crystal & space group & theory & remark & mean AM spin splitting at the HSE06 level [eV] \\
\hline
tetragonal Mn₂SiO₄ (manganese(II) orthosilicate) & I4̄2d & a study of an altermagnet's splitting in HSE06 (with r2SCAN's k-mesh correction) & from a coarse k-mesh & 0.031 \\